Calculated properties

Task: estimate the r2SCAN with HSE06 band edges result for the O vacancy (V(O)) in silver(I) permanganate in P2₁/c, #14 (Wyckoff 4e, x = 0.2, y = 0.65, z = 0.09) (remark: further charges may be stable).
Answer: (+2/+1) charge transition level above the VBM 0.26 eV and (+2/+1) charge transition level below the CBM 1.18 eV

Q: What does r2SCAN with HSE06 band edges give for N vacancy in β-TaON in P21/c (in the growth that favours it most) (remark: further charges may be stable)?
A: The formation energy at the VBM for charge state +3 is -4.74 eV, the formation energy at the VBM for charge state +2 is -2.94 eV and the formation energy at the VBM for charge state +1 is -1.24 eV.

Task: estimate the DD-RSH-CAM result for the O vacancy (V(O)) in NbLi₅O₅ in C2/m, #12 (Wyckoff site 4i, x = 0.16, y = 0, z = 0.82) (remark: further charges may be stable).
Answer: (+2/+1) charge transition level above the VBM 5.09 eV, (+2/+1) charge transition level below the CBM 1.27 eV, (+1/0) charge transition level above the VBM 5.49 eV and (+1/0) charge transition level below the CBM 0.86 eV

Task: estimate the HSE result for a (001) slab of IrCa₃O₆ in P2₁/c, #14 (outermost layer O, subsurface O and CaIr, from the bulk band edges).
Answer: electron affinity (EA) 4.20 eV